DFT results

1. BAs (No. 186), H_i: r2SCAN, against HSE06's band edges position of the defect's donor level below E_CBM 1.50 eV, deepest defect level measured from the nearest band edge 0.64 eV, acceptor ionisation energy (EA − EV) 0.64 eV, H⁺ interstitial formation energy at the valence band edge 2.60 eV
2. B14As3P11 (No. 156), H_i: r2SCAN+rVV10, against HSE06's band edges position of the defect's donor level below E_CBM 1.05 eV, acceptor ionisation energy (EA − EV) 0.28 eV, deepest defect level measured from the nearest band edge 0.28 eV, H⁺ interstitial formation energy at the valence band edge 3.00 eV